With r²SCAN, we obtain for TiCrCo (Imma, No. 74) a mean atoms-in-molecules (AIM) charge on Ti of 1.31 e, a mean atoms-in-molecules (AIM) charge on Cr of -0.17 e and a mean atoms-in-molecules (AIM) charge on Co of -1.13 e.
Calculations on Hf2CrIn (P4/mmm, No. 123) with r²SCAN yield a mean atoms-in-molecules (AIM) charge on Hf of 0.89 e, a mean atoms-in-molecules (AIM) charge on Cr of -0.82 e and a mean atoms-in-molecules (AIM) charge on In of -0.96 e.
With r²SCAN, we obtain for Li2NpSnSe4 (P2/m, No. 10) a mean atoms-in-molecules (AIM) charge on Li of 0.91 e, a mean atoms-in-molecules (AIM) charge on Np of 1.87 e, a mean atoms-in-molecules (AIM) charge on Sn of 0.98 e and a mean atoms-in-molecules (AIM) charge on Se of -1.17 e.
With r²SCAN, we obtain for HfZr12Bi3 (Pmmm) a mean atoms-in-molecules (AIM) charge on Hf of -0.42 e, a mean atoms-in-molecules (AIM) charge on Zr of 0.42 e and a mean atoms-in-molecules (AIM) charge on Bi of -1.53 e.